Simulation summary

According to DFT-LDA, MnFe2Ni3 (#10) (under biaxial strain of -2.25% in the (001) plane, other dimensions fixed) has a density of states within about 0.2 eV of the Fermi level of 1.247 states/eV per atom, a spin polarisation near the Fermi level of 15.87 % and a largest spin moment on one atom of 2.147 μB. According to DFT (PBEsol), SnSi2C3 (#44) has a volume of 11.9 Å³/atom.